DFT results

interstitial H at the interface between SiO2 and Si0.75Ge0.25(001) strained to the Si lattice, 5.4 Å into the amorphous SiO2 from interface 1, bonded to 1 O at charge +1, bonded to 1 Si at charge -1 by HISS (remark: one site in one model; a metastable level in HSE06; its depth differs with its charge; the same calculation in HSE06 missed its lab check) → Fermi level position above the Si0.75Ge0.25 VBM where the stable charge state changes between 0 and -1 0.53 eV